DFT results

Crystal	Symmetry	System	Method	Remark	H...O separation to the closest acceptor toward which the O-H bond is directed [angstrom]	R(O···O) to the nearest acceptor faced by the O–H group [angstrom]	∠O–H···O (nearest acceptor faced by O–H) [°]
tetragonal SrTiO3	I4/mcm	Al on Ti's site next to interstitial H, charge 0, C1 but nearly Cs symmetry, atom: the defect's H, with 1 O, 1 Ti and 2 Sr as neighbours	r2SCAN	the perfect host has unstable modes in r2SCAN	1.93	2.7	135